compound	space group	theory	atomic volume [Å³ per atom]
rhombohedral ordered InP0.8As0.2	R-3m	MACE-MPA-0 (machine-learned potential)	21.6